Relaxed structures from a DFT study of interstitial C near the interface of nitrided SiO2 on the polar faces of 4H-SiC

They can include metastable forms and reference structures, such as a clean host or a free molecule. Learned potentials proposed many of the starting structures, and made any amorphous part.

A periodic cell (C84H3N13O62Si122, charge +2), relaxed in r2SCAN:
284
Lattice="11.0972 0 0 -0.4268 11.089 0 -0.4669 -0.38 26.8402" pbc="T T T"
C 7.973 0.701 0.534
C 2.016 2.062 0.695
C 6.33 6.509 0.737
C 3.274 7.285 0.673
C 0.193 7.947 0.66
C 10.119 2.939 0.781
C 1.205 5.054 0.845
N 4.994 1.374 0.914
N 8.355 8.784 0.867
N 5.392 9.566 0.853
N 2.437 10.248 0.93
N 10.53 10.971 0.879
N 7.082 3.603 0.963
N 4.185 4.278 0.958
N 9.232 5.82 0.992
Si 5.018 7.849 1.244
Si 7.09 10.01 1.226
Si 1.564 0.331 1.319
Si 9.715 1.137 1.284
Si 6.671 1.898 1.331
Si 3.745 2.585 1.336
Si 1.981 8.55 1.296
Si 10.026 9.288 1.252
Si 4.128 10.758 1.332
Si 0.753 3.328 1.402
Si 8.764 4.13 1.407
Si 5.832 4.773 1.414
Si 2.938 5.507 1.39
Si -0.177 6.244 1.426
Si 8.033 7.074 1.379
C 1.567 0.389 3.219
C 9.674 1.133 3.201
C 6.698 1.854 3.233
C 3.704 2.589 3.248
C 4.985 7.768 3.179
C 1.976 8.495 3.218
C 10.1 9.237 3.178
C 7.113 10.026 3.171
C 4.131 10.734 3.233
C 0.736 3.332 3.28
C 8.817 4.083 3.284
C 5.845 4.824 3.291
C 2.879 5.552 3.266
C -0.142 6.278 3.287
C 7.967 7.054 3.265
Si 1.573 6.752 3.828
Si 6.69 8.297 3.837
Si 3.714 9.007 3.815
Si 0.685 9.761 3.791
Si 8.818 10.49 3.818
Si 6.266 0.139 3.857
Si 3.276 0.87 3.865
Si 0.288 1.606 3.864
Si 8.395 2.349 3.871
Si 5.417 3.086 3.882
Si 2.445 3.823 3.893
Si 10.531 4.551 3.895
Si 7.546 5.324 3.902
Si 4.576 6.059 3.88
Si 9.675 7.536 3.872
C 1.56 6.737 5.732
C 0.67 9.774 5.698
C 8.813 10.484 5.738
C 6.259 0.134 5.772
C 3.28 0.875 5.775
C 0.296 1.606 5.773
C 8.404 2.344 5.774
C 5.426 3.091 5.783
C 2.443 3.836 5.793
C 10.534 4.555 5.785
C 7.55 5.321 5.794
C 4.574 6.06 5.783
C 9.678 7.535 5.775
C 6.68 8.283 5.762
C 3.689 9 5.76
Si 1.933 8.499 6.07
Si 1.58 0.379 6.377
Si 9.683 1.11 6.383
Si 6.702 1.858 6.402
Si 3.725 2.602 6.399
Si 0.73 3.336 6.395
Si 8.821 4.073 6.391
Si 5.85 4.818 6.41
Si 2.881 5.56 6.396
Si -0.16 6.28 6.373
Si 7.967 7.045 6.401
Si 4.988 7.772 6.399
Si 10.076 9.263 6.372
Si 7.111 10 6.391
Si 4.128 10.74 6.392
C 1.53 8.389 7.914
C 1.596 0.356 8.283
C 9.701 1.104 8.272
C 6.724 1.87 8.301
C 3.735 2.605 8.289
C 0.74 3.345 8.286
C 8.824 4.073 8.272
C 5.853 4.819 8.311
C 2.885 5.58 8.3
C -0.163 6.257 8.27
C 7.997 7.042 8.306
C 5.058 7.776 8.309
C 10.06 9.285 8.289
C 7.118 10.008 8.297
C 4.186 10.766 8.308
C 2.496 8.648 8.69
Si 7.997 0.636 8.942
Si 2.031 2.103 8.896
Si 10.097 2.837 8.874
Si 7.137 3.59 8.944
Si 1.17 5.092 8.912
Si 9.24 5.767 8.942
Si 8.366 8.782 8.949
Si -0.118 -0.098 8.955
Si 5.035 1.409 8.951
Si 4.157 4.312 8.959
Si 6.32 6.527 8.955
Si 0.019 7.946 8.986
Si 5.443 9.509 8.97
Si 3.519 7.132 9.102
Si 2.538 10.487 9.097
C 10.094 2.84 10.724
C 7.996 0.637 10.84
C 5.007 1.374 10.846
C 2.05 2.074 10.759
C 7.147 3.601 10.838
C 1.176 5.111 10.768
C 9.279 5.8 10.841
C 0.281 8.02 10.844
C 8.417 8.783 10.84
C -0.1 -0.092 10.855
C 4.155 4.326 10.868
C 6.29 6.545 10.851
C 3.316 7.244 10.942
C 5.419 9.487 10.867
C 2.439 10.271 10.941
Si 0.734 3.337 11.178
Si 9.713 1.152 11.459
Si 6.715 1.88 11.467
Si 3.713 2.601 11.49
Si 8.872 4.063 11.462
Si 5.876 4.82 11.504
Si 2.851 5.511 11.549
Si -0.116 6.266 11.518
Si 8.002 7.049 11.462
Si 1.994 8.499 11.51
Si 10.116 9.295 11.503
Si 7.131 10.008 11.484
Si 4.177 10.745 11.52
Si 1.578 0.424 11.563
Si 5.028 7.756 11.555
C 0.743 3.332 12.9
C 6.694 1.889 13.33
C 8.008 7.062 13.318
C 9.734 1.177 13.351
C 3.696 2.613 13.392
C 8.91 4.054 13.374
C 5.912 4.835 13.41
C 1.973 8.489 13.378
C 10.121 9.316 13.398
C 7.121 10.014 13.364
C 4.153 10.72 13.389
C 1.596 0.426 13.527
C 2.833 5.498 13.463
C -0.119 6.259 13.456
C 4.986 7.728 13.454
Si 0.359 1.847 13.935
Si 2.219 3.733 13.928
Si -0.368 4.387 13.931
Si 7.67 5.335 13.95
Si 6.273 0.169 13.988
Si 3.345 0.895 14.046
Si 8.414 2.364 13.954
Si 5.433 3.131 14.022
Si 9.684 7.588 13.984
Si 6.719 8.271 14.012
Si 3.693 8.989 13.958
Si 8.814 10.562 13.973
Si 4.564 5.963 14.092
Si 1.575 6.736 14.115
Si 0.723 9.747 14.101
C 0.738 3.303 15.225
H 6.736 8.267 15.49
O 8.405 2.198 15.588
O 7.959 5.46 15.556
O 3.481 8.952 15.571
O 8.568 10.748 15.601
N 6.318 0.419 15.72
O 3.652 0.975 15.662
O 4.561 5.684 15.721
N 9.505 7.786 15.685
N 5.387 3.11 15.773
N 0.738 9.432 15.835
N 1.642 6.805 15.878
Si 7.941 0.763 16.234
Si 5.072 1.473 16.333
H 0.72 3.278 16.313
Si 2.135 8.446 16.331
Si 8.993 6.327 16.457
O 10.37 5.452 16.694
Si -0.625 8.786 16.726
Si 5.023 4.501 16.767
Si 0.619 6.259 17.199
O 6.143 5.175 17.728
O 0.038 7.691 17.734
O 7.932 0.879 17.805
O 3.917 3.935 17.845
O 8.235 6.78 17.774
O 2.602 8.43 17.848
O 9.752 9.699 17.842
O 4.921 1.53 17.942
Si 6.884 6.355 18.55
O 1.169 5.655 18.613
O 5.965 7.68 18.696
O 0.299 0.645 18.831
Si 4.003 2.602 18.785
O 2.527 1.993 18.996
Si 10.019 10.476 19.236
Si 7.631 0.391 19.315
O 6.041 10.343 19.342
Si 2.482 8.857 19.393
O 2.092 10.425 19.399
Si 1.732 0.741 19.593
O 9.018 -0.23 19.819
Si 5.549 8.837 19.758
O 7.445 5.808 19.951
Si 0.693 6.371 20.039
O 3.961 8.772 20.018
O 10.153 6.216 20.122
O 1.442 7.831 20.107
O 7.417 1.743 20.165
O 4.647 2.842 20.233
O -0.367 9.795 20.561
Si 8.817 5.526 20.767
O 8.939 3.9 20.893
O 1.409 0.858 21.19
O 6.25 8.436 21.151
Si 7.933 2.715 21.369
O 1.209 5.632 21.389
Si 5.139 2.626 21.755
Si 0.21 10.656 21.836
O 6.562 3.382 21.944
O 5.424 1.073 22.147
O 8.579 6.165 22.223
O 7.573 10.441 22.17
O 8.676 1.838 22.516
Si 6.599 9.208 22.511
O 10.524 0.008 22.786
O 3.987 3.127 22.758
O 1.266 9.885 22.796
Si 8.974 0.321 23.004
Si 1.301 5.776 22.989
O 5.286 9.8 23.24
O 2.36 6.917 23.432
Si 5.265 0.232 23.519
Si 7.723 6.626 23.489
O 7.331 8.18 23.477
O 1.826 4.373 23.567
O 6.388 5.719 23.652
O -0.095 6.133 23.715
O 3.708 0.225 23.874
Si 3.185 3.664 24.038
Si 2.031 10.348 24.152
O 8.627 0.011 24.578
O 4.588 7.321 24.73
O 6.127 0.859 24.767
O 4.196 4.682 24.791
Si 5.295 5.861 24.819
O 8.626 6.531 24.81
Si 2.989 7.523 24.779
O 2.564 9.054 24.942
O 1.496 0.122 25.123
O 2.65 2.531 25.069
Si 10.12 6.05 25.064
O -0.065 2.154 25.191
O 8.25 2.374 25.344
Si 7.588 0.867 25.488
O 9.981 4.47 25.452
Si 1.416 1.651 25.65
Si 9.723 2.911 25.791
O 2.502 6.693 26.106
O -0.291 7.14 26.101
O 6.141 5.844 26.198
H 0.78 4.674 26.594

A periodic cell (C84H3N13O62Si122, charge +2), relaxed in r2SCAN:
284
Lattice="11.0972 0 0 -0.4268 11.089 0 -0.4669 -0.38 26.8402" pbc="T T T"
C 7.978 0.702 0.533
C 2.021 2.056 0.697
C 6.333 6.51 0.732
C 3.277 7.286 0.676
C 0.2 7.949 0.668
C 10.123 2.938 0.778
N 4.997 1.375 0.914
C 1.209 5.057 0.853
N 8.367 8.788 0.87
N 5.399 9.567 0.856
N 2.443 10.25 0.935
N 10.538 10.975 0.881
N 7.082 3.604 0.957
N 4.184 4.282 0.965
N 9.243 5.823 0.998
Si 5.02 7.852 1.248
Si 7.096 10.012 1.228
Si 1.571 0.326 1.336
Si 9.72 1.137 1.283
Si 6.673 1.898 1.328
Si 3.749 2.585 1.339
Si 1.988 8.552 1.306
Si 10.039 9.295 1.258
Si 4.132 10.757 1.34
Si 0.761 3.324 1.391
Si 8.764 4.129 1.393
Si 5.833 4.775 1.413
Si 2.94 5.514 1.403
Si -0.166 6.248 1.437
Si 8.036 7.077 1.367
C 1.573 0.376 3.239
C 9.679 1.132 3.201
C 6.7 1.853 3.229
C 3.707 2.589 3.248
C 4.984 7.772 3.18
C 1.986 8.499 3.216
C 10.121 9.25 3.182
C 7.123 10.028 3.173
C 4.136 10.732 3.239
C 0.747 3.323 3.267
C 8.813 4.079 3.271
C 5.847 4.825 3.29
C 2.878 5.56 3.283
C -0.131 6.284 3.315
C 7.961 7.056 3.251
Si 10.532 4.524 3.848
Si 9.659 7.562 3.832
Si 6.684 8.302 3.833
Si 3.706 9.006 3.842
Si 0.717 9.741 3.849
Si 8.83 10.489 3.825
Si 6.27 0.137 3.859
Si 3.283 0.868 3.875
Si 0.295 1.599 3.865
Si 8.395 2.342 3.864
Si 5.42 3.086 3.881
Si 2.451 3.824 3.89
Si 7.547 5.326 3.891
Si 4.581 6.064 3.884
Si 1.601 6.79 3.868
C 10.525 4.512 5.74
C 9.642 7.572 5.731
C 8.836 10.479 5.75
C 6.273 0.131 5.771
C 3.289 0.872 5.781
C 0.299 1.607 5.773
C 8.4 2.336 5.767
C 5.429 3.091 5.782
C 2.446 3.833 5.788
C 7.552 5.323 5.787
C 4.573 6.065 5.785
C 1.571 6.788 5.795
C 6.679 8.287 5.754
C 3.702 9.002 5.763
C 0.723 9.739 5.763
Si -0.192 6.282 6.066
Si 1.584 0.374 6.387
Si 9.688 1.11 6.382
Si 6.697 1.849 6.402
Si 3.73 2.596 6.402
Si 0.745 3.328 6.386
Si 8.803 4.057 6.372
Si 5.845 4.819 6.406
Si 2.879 5.553 6.397
Si 7.942 7.055 6.383
Si 4.984 7.788 6.403
Si 2.003 8.529 6.404
Si 10.123 9.27 6.392
Si 7.127 9.999 6.395
Si 4.142 10.729 6.399
C 10.461 6.153 7.906
C 1.591 0.373 8.279
C 9.696 1.113 8.271
C 6.702 1.844 8.3
C 3.741 2.605 8.291
C 0.744 3.357 8.288
C 8.784 4.025 8.263
C 5.868 4.819 8.306
C 2.957 5.567 8.291
C 7.923 7.069 8.297
C 4.99 7.794 8.305
C 2.068 8.569 8.318
C 10.136 9.257 8.31
C 7.143 9.994 8.299
C 4.164 10.74 8.305
C 0.364 6.475 8.61
Si -0.114 -0.078 8.944
Si 7.992 0.628 8.941
Si 5.005 1.365 8.948
Si 2.05 2.072 8.898
Si 10.096 2.836 8.885
Si 7.101 3.549 8.946
Si 4.197 4.31 8.961
Si 1.392 4.957 9.004
Si 8.984 5.715 8.97
Si 6.228 6.557 8.956
Si 3.316 7.302 8.978
Si 8.417 8.78 8.96
Si 5.436 9.506 8.955
Si 2.476 10.288 8.966
Si 0.416 8.279 9.085
C 10.092 2.841 10.729
C 7.995 0.637 10.839
C 5 1.372 10.843
C 2.052 2.07 10.759
C 7.143 3.597 10.838
C 1.192 5.086 10.812
C 9.268 5.802 10.819
C 6.276 6.55 10.848
C 8.425 8.785 10.848
C -0.102 -0.087 10.851
C 4.161 4.331 10.868
C 3.286 7.276 10.882
C 0.299 8.057 10.925
C 5.423 9.49 10.855
C 2.439 10.242 10.878
Si 0.732 3.305 11.198
Si 1.599 0.399 11.533
Si 9.71 1.147 11.463
Si 6.705 1.873 11.466
Si 3.715 2.602 11.488
Si 8.867 4.056 11.469
Si 5.876 4.825 11.506
Si 2.881 5.548 11.543
Si -0.115 6.283 11.509
Si 7.986 7.063 11.463
Si 4.997 7.763 11.523
Si 2.022 8.517 11.542
Si 10.11 9.31 11.529
Si 7.124 10.008 11.479
Si 4.156 10.736 11.489
C 0.742 3.33 12.913
C 6.692 1.891 13.327
C 8.007 7.063 13.316
C 9.732 1.179 13.355
C 3.696 2.617 13.389
C 8.909 4.058 13.374
C 5.913 4.838 13.411
C -0.121 6.26 13.447
C 4.979 7.731 13.437
C 1.983 8.496 13.404
C 10.118 9.326 13.418
C 7.118 10.016 13.361
C 4.148 10.72 13.373
C 1.601 0.422 13.514
C 2.839 5.509 13.458
Si 0.364 1.84 13.938
Si 2.224 3.739 13.927
Si -0.367 4.389 13.937
Si 6.264 0.169 13.979
Si 3.345 0.894 14.035
Si 8.411 2.364 13.954
Si 5.431 3.134 14.021
Si 7.668 5.338 13.951
Si 9.682 7.594 13.987
Si 6.709 8.272 13.999
Si 3.699 8.995 13.969
Si 8.807 10.565 13.981
Si 4.567 5.971 14.091
Si 1.577 6.742 14.114
Si 0.728 9.753 14.111
C 0.743 3.307 15.229
H 6.724 8.26 15.478
O 8.397 2.202 15.588
O 7.961 5.462 15.556
O 3.498 8.953 15.585
O 8.557 10.753 15.607
N 6.309 0.421 15.713
O 3.646 0.976 15.653
O 4.563 5.688 15.72
N 9.508 7.786 15.688
N 5.383 3.112 15.771
N 0.746 9.435 15.845
N 1.64 6.804 15.878
Si 7.928 0.768 16.233
Si 5.063 1.474 16.327
H 0.727 3.283 16.318
Si 2.145 8.443 16.333
Si 8.993 6.329 16.462
O 10.369 5.453 16.699
Si -0.619 8.787 16.73
Si 5.02 4.503 16.767
Si 0.62 6.259 17.203
O 6.14 5.176 17.729
O 0.036 7.689 17.739
O 7.918 0.885 17.805
O 3.914 3.937 17.844
O 8.23 6.783 17.776
O 9.756 9.701 17.842
O 4.912 1.528 17.936
O 2.606 8.406 17.852
O 1.17 5.654 18.617
Si 6.879 6.357 18.552
O 5.955 7.679 18.7
O 0.286 0.655 18.842
Si 3.997 2.601 18.782
O 2.521 1.991 18.99
Si 10.013 10.478 19.239
Si 7.622 0.39 19.312
O 6.03 10.344 19.339
Si 2.476 8.853 19.391
O 2.077 10.418 19.375
Si 1.727 0.738 19.588
O 9.006 -0.238 19.814
Si 5.541 8.839 19.759
O 7.441 5.811 19.953
Si 0.691 6.369 20.041
O 3.954 8.78 20.025
O 10.151 6.212 20.121
O 1.437 7.83 20.113
O 7.411 1.74 20.168
O 4.642 2.836 20.231
O -0.373 9.798 20.563
Si 8.814 5.524 20.767
O 8.932 3.898 20.89
O 1.423 0.85 21.189
O 6.247 8.439 21.15
Si 7.927 2.714 21.369
O 1.204 5.63 21.392
Si 5.133 2.621 21.753
Si 0.213 10.655 21.836
O 6.555 3.379 21.942
O 5.42 1.069 22.147
O 8.583 6.16 22.225
O 7.578 10.439 22.171
O 8.672 1.838 22.516
Si 6.602 9.207 22.511
O 10.528 0.018 22.783
O 3.979 3.122 22.753
O 1.265 9.88 22.798
Si 8.977 0.323 23.003
Si 1.3 5.772 22.992
O 5.291 9.798 23.243
O 2.363 6.909 23.433
Si 5.266 0.229 23.52
Si 7.726 6.623 23.49
O 7.336 8.177 23.474
O 1.82 4.367 23.57
O 6.39 5.717 23.65
O -0.094 6.136 23.721
O 3.71 0.217 23.879
Si 3.183 3.659 24.037
Si 2.031 10.341 24.154
O 8.632 0.011 24.578
O 4.589 7.317 24.729
O 6.131 0.86 24.765
O 4.197 4.677 24.785
Si 5.295 5.857 24.814
O 8.627 6.527 24.813
Si 2.989 7.516 24.782
O 2.56 9.046 24.944
O 1.496 0.116 25.123
O 2.653 2.526 25.071
Si 10.122 6.049 25.07
O -0.059 2.152 25.191
O 8.254 2.374 25.341
Si 7.592 0.867 25.487
O 9.986 4.468 25.454
Si 1.42 1.643 25.652
Si 9.728 2.909 25.788
O 2.506 6.687 26.11
O -0.29 7.135 26.11
O 6.14 5.839 26.194
H 0.784 4.69 26.603

A periodic cell (C84H3N13O62Si122, charge +2), relaxed in r2SCAN:
284
Lattice="11.0972 0 0 -0.4268 11.089 0 -0.4669 -0.38 26.8402" pbc="T T T"
C 7.982 0.707 0.532
C 2.024 2.069 0.687
C 6.344 6.509 0.718
C 3.282 7.289 0.661
C 0.198 7.952 0.653
C 10.127 2.943 0.778
C 1.213 5.059 0.836
N 5.404 9.573 0.835
N 5.006 1.388 0.894
N 4.197 4.284 0.947
N 8.361 8.788 0.857
N 2.446 10.254 0.919
N 10.536 10.977 0.872
N 7.095 3.608 0.96
N 9.24 5.823 0.984
Si 5.035 7.85 1.212
Si 10.031 9.294 1.241
Si 7.099 10.016 1.22
Si 1.571 0.34 1.306
Si 9.722 1.142 1.282
Si 6.682 1.906 1.327
Si 3.755 2.592 1.326
Si 1.99 8.557 1.282
Si 4.142 10.772 1.306
Si 0.76 3.334 1.398
Si 8.774 4.134 1.406
Si 5.843 4.777 1.407
Si 2.949 5.509 1.377
Si -0.171 6.247 1.415
Si 8.043 7.077 1.371
C 5.01 7.762 3.141
C 1.576 0.401 3.203
C 9.682 1.136 3.201
C 6.709 1.861 3.229
C 3.714 2.595 3.238
C 1.992 8.503 3.221
C 10.103 9.239 3.163
C 7.123 10.03 3.168
C 4.148 10.754 3.199
C 0.744 3.34 3.278
C 8.828 4.089 3.284
C 5.856 4.828 3.284
C 2.892 5.552 3.252
C -0.136 6.283 3.274
C 7.979 7.057 3.259
Si 3.767 9.022 3.746
Si 1.578 6.738 3.802
Si 6.704 8.298 3.831
Si 0.677 9.782 3.763
Si 8.828 10.492 3.822
Si 6.279 0.148 3.852
Si 3.286 0.875 3.852
Si 0.294 1.615 3.862
Si 8.405 2.355 3.872
Si 5.426 3.091 3.879
Si 2.454 3.825 3.889
Si 10.54 4.56 3.9
Si 7.556 5.328 3.901
Si 4.587 6.062 3.868
Si 9.685 7.539 3.87
C 1.574 6.743 5.704
C 3.777 9.025 5.652
C 0.676 9.787 5.661
C 8.832 10.478 5.747
C 6.273 0.141 5.77
C 3.288 0.875 5.764
C 0.301 1.613 5.77
C 8.413 2.35 5.776
C 5.431 3.094 5.779
C 2.448 3.839 5.788
C 10.547 4.576 5.794
C 7.556 5.325 5.793
C 4.579 6.065 5.772
C 9.687 7.539 5.773
C 6.692 8.28 5.76
Si 2.012 8.531 5.825
Si 1.584 0.384 6.37
Si 9.689 1.11 6.386
Si 6.708 1.863 6.405
Si 3.729 2.604 6.397
Si 0.734 3.343 6.398
Si 8.83 4.083 6.396
Si 5.854 4.822 6.408
Si 2.886 5.563 6.392
Si -0.14 6.309 6.388
Si 7.975 7.047 6.404
Si 4.997 7.775 6.388
Si 10.106 9.253 6.385
Si 7.122 9.999 6.394
Si 4.14 10.742 6.38
C 2.02 8.548 7.575
C 1.581 0.358 8.278
C 9.692 1.099 8.274
C 6.708 1.861 8.302
C 3.729 2.597 8.286
C 0.732 3.344 8.288
C 8.826 4.083 8.276
C 5.845 4.821 8.307
C 2.872 5.567 8.297
C -0.13 6.312 8.291
C 7.983 7.046 8.308
C 4.981 7.78 8.311
C 10.124 9.258 8.309
C 7.117 9.995 8.299
C 4.132 10.719 8.308
C 1.99 8.486 8.82
Si 7.986 0.63 8.942
Si 5.01 1.378 8.946
Si 2.026 2.097 8.896
Si 10.09 2.835 8.876
Si 7.13 3.59 8.942
Si 1.159 5.09 8.916
Si 9.252 5.787 8.943
Si -0.124 -0.102 8.959
Si 4.151 4.309 8.957
Si 6.286 6.539 8.953
Si 8.39 8.777 8.95
Si 5.421 9.496 8.97
Si 3.421 7.145 9.098
Si 0.105 7.965 9.096
Si 2.47 10.417 9.084
C 10.084 2.835 10.726
C 7.986 0.633 10.84
C 4.993 1.363 10.842
C 2.04 2.067 10.76
C 7.135 3.596 10.836
C 1.164 5.109 10.777
C 9.27 5.796 10.847
C 8.41 8.781 10.846
C -0.11 -0.099 10.863
C 4.144 4.322 10.867
C 6.276 6.545 10.851
C 5.409 9.482 10.868
C 2.426 10.252 10.943
C 3.3 7.246 10.952
C 0.245 8.006 10.951
Si 0.725 3.332 11.182
Si 9.702 1.147 11.462
Si 6.701 1.874 11.463
Si 3.703 2.595 11.487
Si 8.86 4.058 11.461
Si 5.866 4.818 11.502
Si 7.991 7.047 11.463
Si 10.093 9.297 11.538
Si 7.119 10.004 11.484
Si 4.162 10.736 11.518
Si 1.57 0.415 11.563
Si 2.841 5.508 11.552
Si -0.134 6.247 11.554
Si 5.013 7.753 11.556
Si 1.98 8.491 11.555
C 0.732 3.326 12.905
C 6.682 1.885 13.327
C 7.999 7.059 13.322
C 9.722 1.172 13.356
C 3.686 2.607 13.39
C 8.899 4.049 13.375
C 5.903 4.832 13.409
C 1.968 8.485 13.413
C 10.106 9.318 13.427
C 7.11 10.011 13.367
C 4.141 10.714 13.391
C 1.587 0.419 13.531
C 2.824 5.494 13.47
C -0.13 6.244 13.486
C 4.976 7.726 13.459
Si 0.35 1.838 13.937
Si 2.209 3.726 13.931
Si -0.379 4.375 13.945
Si 6.26 0.166 13.987
Si 3.334 0.891 14.046
Si 8.401 2.36 13.954
Si 5.422 3.128 14.02
Si 7.662 5.33 13.952
Si 9.672 7.583 13.999
Si 6.709 8.268 14.014
Si 3.688 8.986 13.977
Si 8.799 10.561 13.986
Si 4.557 5.96 14.095
Si 1.567 6.728 14.133
Si 0.713 9.745 14.121
C 0.729 3.289 15.23
H 6.728 8.264 15.493
O 8.388 2.199 15.589
O 7.956 5.452 15.559
O 3.483 8.953 15.592
O 8.551 10.75 15.612
N 6.303 0.418 15.72
O 3.638 0.974 15.662
O 4.558 5.685 15.724
N 9.498 7.779 15.699
N 5.375 3.108 15.772
N 1.641 6.802 15.894
N 0.731 9.43 15.854
Si 7.923 0.766 16.237
Si 5.058 1.472 16.332
H 0.712 3.26 16.319
Si 2.133 8.446 16.344
Si 8.99 6.316 16.465
O 10.369 5.444 16.704
Si -0.632 8.778 16.738
Si 5.015 4.499 16.768
Si 0.615 6.255 17.21
O 6.134 5.17 17.733
O 0.03 7.683 17.748
O 7.914 0.884 17.809
O 3.909 3.934 17.845
O 8.232 6.765 17.783
O 4.91 1.527 17.941
O 2.593 8.434 17.862
O 9.737 9.689 17.851
O 1.172 5.653 18.622
Si 6.879 6.347 18.555
O 5.965 7.677 18.702
O 0.307 0.632 18.823
Si 3.998 2.603 18.786
O 2.523 1.995 19.005
Si 10.016 10.475 19.238
Si 7.627 0.394 19.319
Si 2.482 8.857 19.407
O 6.043 10.34 19.352
O 2.101 10.427 19.426
Si 1.731 0.739 19.599
O 9.021 -0.213 19.822
Si 5.551 8.833 19.764
O 7.439 5.801 19.958
Si 0.693 6.371 20.043
O 3.963 8.765 20.028
O 10.152 6.215 20.123
O 1.44 7.83 20.12
O 7.411 1.746 20.171
O 4.651 2.845 20.23
O -0.373 9.793 20.564
Si 8.816 5.526 20.768
O 8.94 3.901 20.899
O 1.393 0.865 21.192
O 6.252 8.432 21.158
Si 7.933 2.717 21.373
O 1.209 5.627 21.39
Si 5.141 2.627 21.752
Si 0.205 10.655 21.836
O 6.562 3.383 21.95
O 5.425 1.074 22.146
O 8.585 6.173 22.222
O 7.57 10.446 22.169
O 8.68 1.839 22.518
Si 6.6 9.21 22.513
O 10.522 0 22.793
O 3.986 3.129 22.752
O 1.269 9.888 22.793
Si 8.974 0.322 23.005
Si 1.306 5.779 22.988
O 5.287 9.802 23.244
O 2.371 6.917 23.424
Si 5.267 0.235 23.518
Si 7.726 6.633 23.485
O 7.339 8.188 23.482
O 1.827 4.376 23.572
O 6.388 5.73 23.638
O -0.089 6.143 23.713
O 3.71 0.229 23.874
Si 3.188 3.666 24.033
Si 2.034 10.351 24.148
O 8.627 0.011 24.578
O 4.593 7.32 24.748
O 6.13 0.865 24.766
O 4.201 4.683 24.785
Si 5.303 5.859 24.813
O 8.628 6.529 24.808
Si 2.992 7.524 24.774
O 2.57 9.056 24.936
O 1.5 0.124 25.122
O 2.656 2.533 25.065
Si 10.124 6.053 25.059
O -0.061 2.157 25.185
O 8.255 2.378 25.341
O 9.989 4.473 25.447
Si 7.592 0.872 25.486
Si 1.42 1.655 25.643
Si 9.728 2.914 25.787
O 2.491 6.698 26.098
O -0.289 7.146 26.095
O 6.16 5.828 26.185
H 0.787 4.674 26.585
